Computed values

At the hybrid DFT (HSE06) level, O vacancy near the amorphous Al<sub>2</sub>O<sub>3</sub>/amorphous InGaZnO<sub>4</sub> interface (a-InGaZnO<sub>4</sub> side, 5.1 Å from interface 2, local coordination 2 In + 2 Zn) (remark: one site in one model; one charge is only metastable; the glass itself may hold the carrier; includes a wider rearrangement of the stack; not converged with the cell's size; a lower structure may be missing; this method missed its lab check) shows a transition level above valence band of amorphous InGaZnO4 (+2/+1) of 3.35 eV, a transition level below conduction band of amorphous InGaZnO4 (+2/+1) of -0.72 eV, a transition level above valence band of amorphous Al2O3 (+2/+1) of 3.27 eV, a transition level below conduction band of amorphous Al2O3 (+2/+1) of 2.17 eV, a transition level above valence band of amorphous InGaZnO4 (+2/0) of 2.68 eV and a transition level below conduction band of amorphous InGaZnO4 (+2/0) of -0.06 eV. According to DFT (r2SCAN), interstitial O near the a-SiO<sub>2</sub>/a-InGaZnO<sub>4</sub> interface (charge-dependent bonding (+1: 1 In + 1 O, -2: 3 In), 3.0 Å within a-InGaZnO<sub>4</sub> from interface 2) (remark: one site in one model; the glass itself may hold the carrier; includes a wider rearrangement of the stack; the same calculation in HSE06 missed its lab check) has a transition level above valence band of amorphous InGaZnO4 (+1/0) of 0.48 eV. At the TASK level, interstitial H near the a-HfO<sub>2</sub>/a-InGaZnO<sub>4</sub> interface (0.3 Å inside a-HfO<sub>2</sub> from interface 1, coordinated by 1 O (q = +1) or by 1 In and 1 Zn (q = -1)) (remark: one site in one model; one charge is only metastable; the same calculation in HSE06 missed its lab check) shows a transition level above valence band of amorphous InGaZnO4 (+1/0) of 5.60 eV.